gas-phase reaction WCl5 + SiH3NHSiH3 → W(N(SiH3)2)Cl4 + HCl, second reactant: a molecular model of an imide bridge; surface modeled: silicon nitride
functional: ωB97X-D3(BJ)
d(W–N) of the new bond in the first product: 1.85 Å
MBO of the newly formed W–N bond in product 1: 1.31
Hirshfeld partial charge on the W atom of the first product: 0.56 e
new H–Cl bond length in the second product: 1.28 Å
H-Cl Mayer BO (bond formed, product 2): 0.99

gaseous W(NtBu)2H2
functional: PBE0-D3(BJ)
distance from the central W to the ligand N atom: 1.736 Å
distance from the central W to the ligand H atom: 1.733 Å
IAO net atomic charge on the central tungsten atom: 1.22 e
QTAIM charge on the central W: 2.22 e